DFT results

Formula; Space group; System; Functional; Remark; Result
Cd4Zn4S7Se; P3m1; In substituting for Zn (site 3 of 4), 1 in 12; r²SCAN+rVV10; doubtful: the moment doesn't fit the electron count, so bands are partly filled on this k-mesh; "net spin magnetisation per cell 0.875 μB; maximum local spin moment 0.224 μB"
vacancy-ordered double perovskite K2TiCl6; -; Sr_K center, 1/8 substitution; r2SCAN meta-GGA; -; "net spin magnetisation per cell 1 μB; maximum local spin moment 0.235 μB"
Ta2VO6; P42/mnm; Mo_Ta center, 1/8 substitution; GGA-PBEsol; "not the ground state; doubtful: the moment doesn't fit the electron count, so bands are partly filled on this k-mesh"; "net spin magnetisation per cell 7.685 μB; maximum local spin moment 1.780 μB"
Ca3SiO5; P63mc; F_O center (site 3 of 3), 1/20 substitution; r²SCAN+D3(BJ); -; "net spin magnetisation per cell 1 μB; maximum local spin moment 0.067 μB"
Cu2O; Pn-3m; Ru substituting for Cu, 1 in 16; TASK; -; "net spin magnetisation per cell 2.997 μB; maximum local spin moment 2.004 μB"
ilmenite NiTiO3; R-3; As substituting for Ni, 1 in 8; HSE06 hybrid DFT; not the ground state; "net spin magnetisation per cell 13 μB; maximum local spin moment 1.731 μB"
Bi2Ge3O9; P63/m; Be substituting for Bi, 1 in 4; HSE06 hybrid DFT; doubtful; "net spin magnetisation per cell 0.500 μB; maximum local spin moment 0.066 μB"
ordered Mg0.25Cd0.75Se0.5Te0.5; Cmm2; Bi_Te center, 1/8 substitution; SCAN+rVV10; doubtful: the moment doesn't fit the electron count, so bands are partly filled on this k-mesh; "net spin magnetisation per cell 0.713 μB; maximum local spin moment 0.145 μB"
Li3CuCl4; R3m; O_Cl center (site 4 of 4), 1/16 substitution; GGA-PBEsol; -; "net spin magnetisation per cell 1 μB; maximum local spin moment 0.315 μB"
BaTiO3; C2221; Lu_Ba center (site 1 of 2), 1/6 substitution; mBEEF; -; "net spin magnetisation per cell 0.936 μB; maximum local spin moment 0.235 μB"
Al3AsSb2; I-4m2; Va_As[0] center, supercell size: 54 atoms; mBEEF; doubtful; "net spin magnetisation per cell 0.499 μB; maximum local spin moment 0.022 μB"
MgZn2SSe2; Imm2; As_Se center (next to 4 Zn), 1/10 substitution; GGA-PBEsol; -; "net spin magnetisation per cell 0.926 μB; maximum local spin moment 0.200 μB"
ordered In0.8Al0.2P0.8Sb0.2; Cm; Va_In[0] center (site 1 of 4), supercell size: 30 atoms; r2SCAN meta-GGA; doubtful: the moment doesn't fit the electron count, so bands are partly filled on this k-mesh; "net spin magnetisation per cell 1.667 μB; maximum local spin moment 0.313 μB"
GaSF; -; Va_Ga[0] center in a sheet, supercell size: 48 atoms; r²SCAN+D3(BJ); -; "net spin magnetisation per cell 3 μB; maximum local spin moment 0.584 μB"
Ca2BeN2; I4/mmm; C_N center, 1/10 substitution; AM05; doubtful: the moment doesn't fit the electron count, so bands are partly filled on this k-mesh; "net spin magnetisation per cell 0.556 μB; maximum local spin moment 0.148 μB"
Li4TeO5; P-1; F substituting for O (site 5 of 5), 1 in 20; r²SCAN+rVV10; -; "net spin magnetisation per cell 1 μB; maximum local spin moment 0.196 μB"
spinel Ni2GeO4; -; B_Ge center, 1/4 substitution; vdW-DF2; -; "net spin magnetisation per cell 15 μB; maximum local spin moment 1.482 μB"
cubic SrTiO3; Pm-3m; Y_Ti center, 1/8 substitution; PBE0; doubtful; "net spin magnetisation per cell 0.500 μB; maximum local spin moment 0.046 μB"
CaZnSi2O6 clinopyroxene; -; Fe_Si center, 1/8 substitution; GGA-PBEsol; -; "net spin magnetisation per cell 4 μB; maximum local spin moment 2.767 μB"
BaY2O4; Cmcm; Va_Y[0] center, supercell size: 28 atoms; r2SCAN meta-GGA; -; "net spin magnetisation per cell 3 μB; maximum local spin moment 0.831 μB"
In3PAs2; P63mc; Va_As[0] center (site 1 of 2), supercell size: 36 atoms; rMS-RPBEl; doubtful; "net spin magnetisation per cell 0.333 μB; maximum local spin moment 0.038 μB"
BaSrBiSbO6; R3; Pb substituting for Bi, 1 in 4; GGA-PBEsol; doubtful; "net spin magnetisation per cell 0.408 μB; maximum local spin moment 0.067 μB"
Tl2AlF5; Cmcm; Zn_Tl center, 1/8 substitution; DFT-LDA; -; "net spin magnetisation per cell 1 μB; maximum local spin moment 0.735 μB"
Ga6AlP3As4; Cm; Ti_Ga center (site 3 of 6), 1/18 substitution; SCAN+rVV10; -; "net spin magnetisation per cell 1 μB; maximum local spin moment 0.802 μB"
NiAl2O4; Imma; Va_O[0] center (next to 2 Al and 2 Ni), supercell size: 28 atoms; SCAN+rVV10; -; "net spin magnetisation per cell 8 μB; maximum local spin moment 1.655 μB"
ordered Mg0.125Zn0.875O; C2; Va_Zn[0] center (site 2 of 4), supercell size: 32 atoms; r²SCAN+D3(BJ)-ATM; -; "net spin magnetisation per cell 1.998 μB; maximum local spin moment 0.348 μB"
NaBS2; R-3c; As_S center (2-fold site), 1/24 substitution; GGA-PBEsol; -; "net spin magnetisation per cell 1 μB; maximum local spin moment 0.190 μB"
Be4CoAl; F-43m; Ni_Co center, 1/8 substitution; DFT-LDA; doubtful; "net spin magnetisation per cell 0.001 μB; maximum local spin moment 0.000 μB"
NbCrPt6; P4/mmm; Va_Nb[0] center, supercell size: 32 atoms; GGA-PBEsol; doubtful; net spin magnetisation per cell 11.54 μB
Sr2CuB2O6; P21/c; Cu_Sr[0] center, supercell size: 44 atoms; GGA-PBEsol; doubtful: the moment doesn't fit the electron count, so bands are partly filled on this k-mesh; "net spin magnetisation per cell 4.486 μB; maximum local spin moment 0.578 μB"
Si2CN4; Aea2; Rh substituting for Si, 6.25% Rh; GGA-PBEsol; -; "net spin magnetisation per cell 1 μB; maximum local spin moment 0.350 μB"
Ta2O5; Pmmn; Si_O center (site 1 of 3), 10% Si doping; r²SCAN+rVV10; doubtful: the moment doesn't fit the electron count, so bands are partly filled on this k-mesh; "net spin magnetisation per cell 0.857 μB; maximum local spin moment 0.200 μB"